Calculated properties

[PBEsol] Ge5Si7 (space group P1, No. 1), neutral vacant Ge site (Va_Ge) (site 5 of 5), 24-atom cell: theoretical gap between filled and empty levels = 0.000 eV